Calculated properties

Within PBEsol, the (110) surface of TiRhCu [I4mm, no. 107] (d_slab = 4.4 Å) is found to have an E_surf of 1.98 J/m².
The (100) surface of Y2MnAsO8 [I-4m2, no. 119] (d_slab = 10.6 Å) was studied in PBEsol, where its E_surf equals 0.56 J/m².
The (111) surface of Sr2Ca6Ir [Fm-3m, no. 225] (d_slab = 13.0 Å) was studied in r2SCAN, where its E_surf equals 0.39 J/m².
The (001) surface of Ba2Mg2ScBi4 [C2/m, no. 12] (d_slab = 7.2 Å) was studied in PBEsol, where its E_surf equals 0.47 J/m².